Calculated properties

Interstitial O next to a vacancy of Si in YSi (space group Cmcm) was studied in r²SCAN, where its relaxation volume in a 192-site supercell equals 4.7 Å3, its nearest defect atom–Y distance equals 2.18 Å, its offset of the O atom from the centre of the vacant lattice site equals 2.35 Å and its net atomic charge of the O defect atom from Bader analysis equals -1.44 e.
Within DD-PBE0 on HSE06 geometries, H<sub>i</sub>-Hf<sub>La</sub> in hexagonal La<sub>2</sub>O<sub>3</sub> (space group P-3m1) (charge -1, spin 1/2, about Cs symmetry, nucleus: La with 7 O at 2.36 to 2.84 Å, 3.86 Å from the atom with the most spin) (remark: a lower, rearranged state exists; the cell is far too small for this state) is found to have a Voronoi atomic spin population ρ of 0.061 electrons.
Within r2SCAN+rVV10, the etch step PF3(g) → F (on 1 In) + PF2 (on 1 P) (PF3 breaking its P-F bond) on bare InP(110) (1.47 nm² cell) is found to have a change in zero-point energy on adsorption, before reaction of 0.03 eV and a ZPE correction to the reaction energy (separated reactants → product) of -0.01 eV.
The point defect Fe<sub>Ti</sub> in rutile TiO<sub>2</sub> (space group P4<sub>2</sub>/mnm) (net spin 4 μB at charge 0 and 5 μB at charge -1) was studied in HSE (remark: depends on the cell's size; such energies were too low in their lab check), where its vertical PL energy, conduction band electron captured by the defect at q = 0 equals 1.45 eV.